DFT results

C$_2$H$_6$N$_{10}$O$_2$ (P$\bar{1}$, no. 2) (at a pressure of 1.5 GPa) was studied in HSE06+D3 (remark: doubtful: two programs disagree under rVV10), where its reciprocal of the direction-averaged inverse hole effective mass equals 3.835 m₀.
Within r2SCAN meta-GGA, YGaI2Cl2 (P-1) (+2% biaxial strain in the (001) plane, other dimensions held) is found to have a reciprocal of the direction-averaged inverse hole effective mass of 0.796 m₀.
Within r2SCAN+D3(BJ), C$_{22}$H$_{10}$Cl$_4$N$_2$ (P$\bar{1}$, no. 2) (at a pressure of 1 GPa) (remark: doubtful) is found to have a reciprocal of the direction-averaged inverse hole effective mass of 1.975 m₀.
C$_3$H$_3$BrN$_2$S$_3$ (P2$_1$/m, no. 11) (-0.5% (001) biaxial strain) was studied in rVV10, where its reciprocal of the direction-averaged inverse hole effective mass equals 2.379 m₀, its energy difference ΔE with respect to the unstrained lattice equals 0.100 meV per atom and its mean biaxial stress (tension positive) equals -0.160 GPa.